First-principles data

AuSn3Sr3 in P-1, triclinic, neutral Au antisite on the Sn site (next to 2 Sn), 28-atom cell / SOGGA / DOS near E_F (about ±0.4 eV) 0.433 states/eV per atom